DFT results

With r2SCAN+rVV10, we obtain for an F atom (bonded to Ti; accepting an H bond from O; one of 3 alike) of intact adsorbed TiF4 on amorphous HfO2 surface with OH at an areal density of 6.7 nm⁻² (at a coverage of 0.84/nm²) (remark: one small patch, and a learned potential made the glass; partly dissociated, with a bond stretched by over 18%; a bond of the surface opens) an interatomic distance between bonded F and Ti atoms of 1.83 Å, a r(H···A) as hydrogen-bond acceptor from O–H of 1.74 Å and a height relative to the topmost heavy atom of the surface before adsorption of 0.2 Å.